* L11 CoPt(101̄0) slab, film thickness 3.9 Å: GGA-PBE mean density of states in a window of roughly ±0.2 eV centred on EF 1.399 states/eV per atom, spin polarization near EF -70.94 %, largest on-site spin moment 2.057 Bohr magnetons
* Li5In4 (P-3m1), (11-20) surface, 9.4 Å film: r²SCAN mean density of states in a window of roughly ±0.2 eV centred on EF 0.310 states/eV per atom
* Nb (Im-3m), (111) surface, 8.5 Å film: GGA-PBE mean density of states in a window of roughly ±0.2 eV centred on EF 1.277 states/eV per atom
* tetragonal LaIrP(110) slab (#109), film thickness 5.8 Å: GGA-PBE mean density of states in a window of roughly ±0.2 eV centred on EF 0.478 states/eV per atom
* δ-WN: GGA-PBEsol mean density of states in a window of roughly ±0.2 eV centred on EF 0.495 states/eV per atom, average Fermi velocity 7.241 10⁵ m/s
* trigonal TiSnSe(112̄0) slab (#156), film thickness 8.4 Å: r²SCAN mean density of states in a window of roughly ±0.2 eV centred on EF 0.609 states/eV per atom
* fcc Ag(111) slab, film thickness 7.2 Å: GGA-PBEsol (remark: doubtful) mean density of states in a window of roughly ±0.2 eV centred on EF 0.313 states/eV per atom
* RuGe₂, (111) thin film, ~14 Å thick, outermost Ge replaced by Ag: LDA (VWN) mean density of states in a window of roughly ±0.2 eV centred on EF 0.451 states/eV per atom
* trigonal TaSi₃C₂Ge₂(112̄0) slab (#156), film thickness 8.4 Å: r²SCAN mean density of states in a window of roughly ±0.2 eV centred on EF 0.272 states/eV per atom
* cubic Al (#225): MS2 mean density of states in a window of roughly ±0.2 eV centred on EF 0.385 states/eV per atom, average Fermi velocity 15.14 10⁵ m/s
* monoclinic HfTi₂(100) slab (#12), film thickness 7.3 Å: BLYP mean density of states in a window of roughly ±0.2 eV centred on EF 1.753 states/eV per atom
* B20 MnSi (P213), (001) surface, 6.8 Å film: GGA-PBE mean density of states in a window of roughly ±0.2 eV centred on EF 0.604 states/eV per atom, spin polarization near EF -30.25 %, largest on-site spin moment 2.686 Bohr magnetons
* tetragonal SrPd₂P₂(100) slab (#139), film thickness 6.3 Å: r²SCAN (remark: doubtful) mean density of states in a window of roughly ±0.2 eV centred on EF 0.444 states/eV per atom
* tetragonal V₂MnFe(110) slab (#123), film thickness 8.0 Å: GGA-PBE (remark: doubtful) mean density of states in a window of roughly ±0.2 eV centred on EF 0.855 states/eV per atom
* ordered Zr₀.₅Ti₀.₅Si, (100) thin film, approximately 10 Å thick, indexed in the unit cell of the ordered structure: r²SCAN mean density of states in a window of roughly ±0.2 eV centred on EF 0.527 states/eV per atom
* MnTe₂, (001) thin film, ~8 Å thick, outermost Mn replaced by Ti: GGA-PBE (remark: doubtful) mean density of states in a window of roughly ±0.2 eV centred on EF 0.258 states/eV per atom, spin polarization near EF -12.45 %